DFT results

Na3LiFe4O12 in R3, No. 146 was studied in DFT-r2SCAN, where its volume per atom equals 10.6 Å^3/atom. Mg5Nb3O12 in R3c, No. 161 was studied in DFT-PBEsol, where its mass per unit volume equals 4.53 g/cm3, its formation energy ΔEcp relative to the most competing phases equals 55 meV atom⁻¹ and its DOS at the Fermi level equals 0.14 per eV per atom.